| crystal | space group | case | theory | remark | result |
|---|---|---|---|---|---|
| GaAl5As6 | Pmm2 | +2.4% biaxial strain in the (001) plane, other dimensions held | PBEsol | doubtful | static dielectric constant 13.0 |
| Sn6GeSi5 | P3m1, No. 156 | - | r2SCAN | - | volume 27.4 Å³ per atom |
| ScPd5As | P4/mmm | - | HSE06 | without LO-TO splitting | highest zone-center phonon 242 cm⁻¹ |
| Ir2PtNi | P4/mmm, No. 123 | - | r²SCAN+rVV10 | - | formation energy 0.09 eV per atom |